Formula; System; Functional; Remark; Energy barrier relative to the adsorbed reactants [eV]; TS energy relative to isolated reactants [eV]; Reverse activation energy relative to the adsorbed products [eV]; Overall barrier for reaction and desorption, taken as the largest uphill energy difference from any earlier to any later state [eV]
α-cristobalite SiO2(101) surface with 4.9 single silanol groups/nm²; "reaction O-Ge(OEt)3* + H2O → O-Ge(OH)(OEt)2* + EtOH (co-reactant's ligand exchange; following O-H* + Ge(OEt)4 → O-Ge(OEt)3* + EtOH; the grafted Ge is bonded to one O of the surface), 1.63 nm² cell"; HSE06-D3(BJ)//r2SCAN+rVV10 with a ωB97M-V cluster correction; "r2SCAN+rVV10 missed its lab check on barriers; a higher saddle may lie on the way"; 1.06; 0.32; 0.82; 1.10